formula; symmetry; theory; heat of formation [eV/atom]
SrCa(CO3)2; P-1, #2; r2SCAN meta-GGA; -2.4
Sm3TiBi5; P63/mcm, #193; r2SCAN+rVV10; -0.8
MnCrO3(OH); P21, #4; r2SCAN+U; -1.9
SrAcCrO4; I4mm, #107; r2SCAN+U; -3.2